Simulation summary

Crystal & Case & Method & Remark & Shortest adsorbate-to-substrate O–Si bond distance [Å] & Shortest adsorbate-to-substrate O–W bond distance [Å] \\
\hline
atomic O adsorbed on Si-terminated tetragonal WSi2(112) precovered with 9.6 O per nm² & 1.24 nm² cell & rev-vdW-DF2 & the surface itself rearranges; the layer rearranges into a lower form than its reference; the layer has a lower arrangement that the search missed; the search may have missed a lower arrangement of the layer; may include a further rebuilding of the surface & 1.73 & 2.29 \\